Computed values

When FeNpTiO6 (P42nm) is calculated with r2SCAN+U, the in-plane (ab) electron effective mass is 5.0 m₀ and the effective electron mass in the c direction is 6.2 m₀.